Computed values

We ran mBEEF on triclinic ordered TiSe1.5Te0.25S0.25 (P1) and found that its electronic density of states near the Fermi level (within about 0.4 eV) is 0.280 states/eV per atom.
We ran hybrid DFT (HSE06) on hexagonal CrMnB4 (P6/mmm) and found that its electronic density of states near the Fermi level (within about 0.4 eV) is 0.217 states/eV per atom, its spin polarisation in the vicinity of the Fermi level is 36.08 % and its maximum spin magnetic moment on a single atom is 3.481 μ_B.